Calculated properties

We ran HSE06+D3(BJ) on Nb2AgF12 (P-1) (remark: doubtful: it includes the strain energy of another functional's geometry) and found that its E_f is -2.69 eV per atom.

We ran r2SCAN on Nb3Si5C8 (P3m1) and found that its E_f is -0.04 eV per atom.

When Rb2AuCl (R-3m) is calculated with r2SCAN, the E_f is -1.23 eV per atom.

When Co5Ni7B4 (P1) is calculated with r2SCAN (remark: doubtful: the cells may differ in a second way, such as a distortion that only some of them made, so their differences needn't come from the stated change), the E_f is -0.14 eV per atom.

When Ta4Ti3VFe4 (P2/m) is calculated with r2SCAN (remark: doubtful), the E_f is -0.09 eV per atom.

When Ba2Ir2S3O (Pm) is calculated with LAK (remark: doubtful: it includes the strain energy of another functional's geometry), the E_f is -1.39 eV per atom.

We ran HSE06 on FePd4CoPt3 (Cm) (remark: doubtful: it includes the strain energy of another functional's geometry) and found that its E_f is -0.29 eV per atom.

When Nb4Ga2BC (P-31m) is calculated with optB88-vdW (remark: doubtful: it includes the strain energy of another functional's geometry), the E_f is -0.55 eV per atom.